| Formula | Space group | System | Theory | Remark | Result |
|---|---|---|---|---|---|
| diamond cubic Si | Fd-3m | Sb on Si's site next to Sb on Si's site, net spin 0 μB at charge +2 and 1 μB at charge +1 | hybrid DFT (HSE06) | the pair isn't bound at some charges; depends on the cell's size; such barriers missed their lab check, and real ones can be far lower | Marcus barrier for electron capture in charge state +2 1.18 eV |
| baddeleyite-type hafnium(IV) oxide | - | silicon–tungsten defect pair (Si$_\text{Hf}$–W$_\text{Hf}$), total magnetic moment 1 μB for q = +1 and 2 μB for q = 0, metastable configuration at q = +1 | DD-r2SCAN | the carrier changes its orbital on the way; the host also self-traps holes; such barriers missed their lab check, and real ones can be far lower | Marcus activation energy for hole capture by the defect in charge state 0 1.91 eV |